Computed values

Tl3MnPa2S6 (space group C2/m) by r2SCAN+rVV10 => field gradient Vzz (Mn) 0.49 ×10²¹ V/m², field gradient's asymmetry (Mn) 0.42, quadrupole coupling size (Mn) 3.91 MHz, highest NQR line (Mn) 1.13 MHz
ordered YGa₄.₅Al₀.₅ (space group P4/mmm) by r²SCAN => width of hyperbolic range 0.00 eV, mean interband ε2 from 800 to 2500 nm 84